First-principles data

| Crystal | Symmetry | Case | lab value | Functional | Remark | Result |
|---|---|---|---|---|---|---|
| SnSiO4 | P-421m | (001) surface, 11.9 Å film | - | PBEsol | - | surface energy 2.5 J/m2 |
| Pt3Sc2Si2 | - | (010) slab, ~9 Å thick, outermost Sc replaced by Zr | - | PBE | - | work function 4.1 eV |
| tetragonal ordered Mg0.5Cd0.5F2 | P4/mmm, tetragonal | neutral V_Mg defect, 24-atom cell, chemical potentials of the pure elements | - | PBE | - | formation energy 11.4 eV |
| monoclinic AlCl3 | C2/m, monoclinic | 2D form, layer count 1 | - | PBE0@PBE | - | calculated band gap 7.8 eV |
| tetragonal BiLuOS2 | P4/nmm, tetragonal | - | - | PBE+D4 | - | calculated band gap 0.8 eV |
| rhombohedral Be3S2Te2Zn (11-20) surface | R3m, rhombohedral | slab thickness = 5.8 Å | - | HSE06 | - | calculated smallest direct gap 2.399 eV |
| cubic Al3Ni (111) surface | Pm-3m, cubic | slab thickness = 6.7 Å | - | MACE-MPA-0 (machine-learned potential) | - | surface energy 0.7 J/m2 |
| monoclinic Ag3Cl5Na2 | C2/m, monoclinic | - | - | PBEsol | - | calculated smallest direct gap 1.707 eV |
| TiOCl | Pmmn | sheet, 2 layers | - | PBE+D3(BJ) | doubtful | cleavage energy 0.3 J/m2 |
| hexagonal Sn6V6Y | P6/mmm, hexagonal | - | - | PBE | - | volume 19 Å³/atom |
| B1 BrLi | - | neutral V_Br defect, calculated in a cell of 54 atoms | undoped BrLi (rock salt, Fm-3m): band gap 7.6 eV (mostly low-temperature values) | PBE | - | calculated widest gap near the Fermi level 3.317 eV; calculated gap between filled and empty levels 0.543 eV |
| monoclinic Cd2HgS8Zn5 | Pm, monoclinic | - | - | PET-OMat-S (machine-learned potential) | - | formation energy -0.7 eV/atom |
| tetragonal Al4AsPSb2 | I-4, tetragonal | - | - | PBEsol | - | hole mass (harmonic mean over directions) 0.261 m_e; shear modulus (Hill average) 34.69 GPa; Young's modulus (Hill average) 88.40 GPa; highest zone-centre vibration of the computed cell 397.9 cm⁻¹; energy of mixing from Al4PAs3 and Al4PSb3 in the I-42m structure 4.707 meV/atom; Poisson's ratio (Hill average) 0.274 |
| trigonal Al2As3Ga (11-20) surface | P3m1, trigonal | slab thickness = 6.0 Å | - | PBEsol | - | electron affinity 5.1 eV |
| ZrNb2CN2 | Immm | - | - | PBEsol | - | lowest optical phonon at the zone centre (negative if imaginary) 79.61 cm⁻¹ |
| trigonal C3Fe9GeIn2 | P-3m1, trigonal | - | - | RPBE | - | magnetic moment 0.6 μB/atom |